K2Li2SrF7 (space group C2/m) by r2SCAN shifted to the HSE06 gap → refractive index n at 37° from [100] (λ = 589 nm) 1.30, refractive index n_b at 589 nm 1.34, refractive index at 589 nm at 44° to the c axis 1.36
germanium(IV) fluoride (GeF4) (space group I4/mmm) by r2SCAN+rVV10 shifted to the HSE06 gap → n_o(589 nm) 1.49, n_c(589 nm) 1.53
C4H3NO4S4 (space group P21/c) by r2SCAN+rVV10 shifted to the HSE06 gap → refractive index at 589 nm at 39° to the c axis 1.81, refractive index n at 34° from [100] (λ = 589 nm) 2.60, refractive index n_b at 589 nm 2.70
C13H9N3O2 (space group P21) by r2SCAN+rVV10 shifted to the HSE06 gap → refractive index n_b at 589 nm 1.66, refractive index n at 31° from [100] (λ = 589 nm) 2.04, refractive index at 589 nm at 44° to the c axis 2.22
Ho2Na3SbSe6 (space group C2/m) by r2SCAN+rVV10 shifted to the HSE06 gap → n(589 nm, E ⊥ ab) 2.73, refractive index n_b at 589 nm 3.04, refractive index for 589 nm light polarised parallel to the a-axis 3.05
BaSiTeO6 (space group P-31c) by r2SCAN shifted to the HSE06 gap → n_o(589 nm) 1.80, n_c(589 nm) 1.77
K2ThAs2O8 (space group P2_1/c) by r2SCAN shifted to the HSE06 gap → refractive index for 589 nm light polarised parallel to the a-axis 1.74, refractive index n_b at 589 nm 1.76, n(589 nm, E ⊥ ab) 1.76
ordered Ge0.5Si0.5O2 (space group I-4) by r2SCAN shifted to the HSE06 gap → n_o(589 nm) 1.54, n_c(589 nm) 1.53
InBi3O7 (space group C222_1) by r2SCAN shifted to the HSE06 gap → refractive index for 589 nm light polarised parallel to the a-axis 1.49, refractive index n_b at 589 nm 2.58, n_c(589 nm) 2.27
Ca3P2F (space group C2/c) by r2SCAN shifted to the HSE06 gap → refractive index n at 40° from [100] (λ = 589 nm) 2.63, refractive index n_b at 589 nm 2.67, refractive index at 589 nm at 50° to the c axis 2.95
MgAsSe3 (space group R-3) by r2SCAN+rVV10 shifted to the HSE06 gap → n_o(589 nm) 3.19, n_c(589 nm) 2.66
RbCa2CeCl8 (space group P2/m) by r2SCAN+U shifted to the HSE06 gap → refractive index at 589 nm at 34° to the c axis 1.57, refractive index n at 35° from [100] (λ = 589 nm) 1.59, refractive index n_b at 589 nm 1.60
BePbK2Br6 (space group R3) by r2SCAN shifted to the HSE06 gap + spin-orbit coupling → n_o(589 nm) 1.87, n_c(589 nm) 1.79
Ba3AlS4Br (space group Pnma) by r2SCAN+rVV10 shifted to the HSE06 gap → refractive index for 589 nm light polarised parallel to the a-axis 2.18, refractive index n_b at 589 nm 2.21, n_c(589 nm) 2.17
C16H14Cu2I2S2 (space group P-1) by r2SCAN+rVV10 shifted to the HSE06 gap → refractive index n at 4° from [100] (λ = 589 nm) 1.90, refractive index at 589 nm at 21° to the c axis 2.01, n(589 nm, E nearly ⊥ ac) 2.04
LiK2OCl (space group P4/mmm) by r2SCAN shifted to the HSE06 gap → n_o(589 nm) 1.65, n_c(589 nm) 1.61
Rb2Er2PaTe6 (space group C2/m) by r2SCAN+rVV10 shifted to the HSE06 gap → n(589 nm, E ⊥ ab) 2.30, refractive index for 589 nm light polarised parallel to the a-axis 2.59, refractive index n_b at 589 nm 2.59
RbHC4O4Cl6 (space group C2/c) by r2SCAN+rVV10 shifted to the HSE06 gap → refractive index n at 53° from [100] (λ = 589 nm) 1.63, refractive index at 589 nm at 35° to the c axis 1.67, refractive index n_b at 589 nm 1.76
titanium triselenide (TiSe3) (space group P2_1/m) by r2SCAN+rVV10 shifted to the HSE06 gap → refractive index n_b at 589 nm 3.29, refractive index (589 nm, nearly ⊥ ab plane) 3.54, refractive index n at 5° from [100] (λ = 589 nm) 5.11
TaKSi3O9 (space group P-6c2) by r2SCAN shifted to the HSE06 gap → n_o(589 nm) 1.66, n_c(589 nm) 1.69
Ga4PbSrO8 (space group Imm2) by r2SCAN shifted to the HSE06 gap → refractive index for 589 nm light polarised parallel to the a-axis 1.92, refractive index n_b at 589 nm 1.95, n_c(589 nm) 1.92
cadmium tetrabromoaluminate (CdAl2Br8) (space group C2/m) by r2SCAN+rVV10 shifted to the HSE06 gap → refractive index n_b at 589 nm 1.83, refractive index n at 44° from [100] (λ = 589 nm) 1.87, refractive index at 589 nm at 40° to the c axis 1.89
C13H17NOS (space group P-1) by r2SCAN+rVV10 shifted to the HSE06 gap → n(589 nm) at 33° from the b axis 1.72, refractive index at 589 nm at 45° to the c axis 1.77, refractive index n at 35° from [100] (λ = 589 nm) 1.88
Ti3UBa4O12 (space group I4/mmm) by r2SCAN+U shifted to the HSE06 gap → n_o(589 nm) 2.10, n_c(589 nm) 2.30